{"formula": "gaseous Et2O", "case": "name: diethyl ether", "xc": "G0W0@ωB97X-D3(BJ)//ωB97X-D3(BJ)", "remark": "not checked against measurements", "negative of the energy of occupied level 11 relative to vacuum, counted from the highest, degenerate levels grouped [eV]": 20.2, "negative of the energy of occupied level 12 relative to vacuum, counted from the highest, degenerate levels grouped [eV]": 20.6, "negative of the energy of occupied level 13 relative to vacuum, counted from the highest, degenerate levels grouped [eV]": 23.6, "negative of the energy of occupied level 14 relative to vacuum, counted from the highest, degenerate levels grouped [eV]": 24.9, "negative of the energy of occupied level 15 relative to vacuum, counted from the highest, degenerate levels grouped [eV]": 31.7}